CsBrF2 (P63/mmc)
functional: BLYP
elastic stiffness constant C13: 11.40 GPa
elastic stiffness constant C33: 21.93 GPa
elastic stiffness constant C44: 1.08 GPa
Voigt-Reuss-Hill Poisson ratio ν_VRH: 0.416
polycrystalline longitudinal sound velocity: 2.314 km s⁻¹
polycrystalline transverse sound velocity: 0.877 km s⁻¹

ScInPo2 (P-3m1)
functional: PBEsol
elastic stiffness constant C13: 27.89 GPa
elastic stiffness constant C33: 64.33 GPa
elastic stiffness constant C44: 24.43 GPa
Voigt-Reuss-Hill Poisson ratio ν_VRH: 0.284
polycrystalline longitudinal sound velocity: 2.823 km s⁻¹
polycrystalline transverse sound velocity: 1.550 km s⁻¹

Ti2ReIr2CoAl2 (P-4m2)
functional: r2SCAN
elastic stiffness constant C13: 163.8 GPa
elastic stiffness constant C33: 343.0 GPa
elastic stiffness constant C44: 131.9 GPa
highest spin magnetic moment among all atomic sites: 1.175 Bohr magnetons
Voigt-Reuss-Hill Poisson ratio ν_VRH: 0.278
polycrystalline longitudinal sound velocity: 5.704 km s⁻¹

BeCd6S7 (R3)
functional: r2SCAN
elastic stiffness constant C13: 44.88 GPa
elastic stiffness constant C33: 107.0 GPa
elastic stiffness constant C44: 18.33 GPa
Voigt-Reuss-Hill Poisson ratio ν_VRH: 0.353
polycrystalline longitudinal sound velocity: 4.493 km s⁻¹
polycrystalline transverse sound velocity: 2.140 km s⁻¹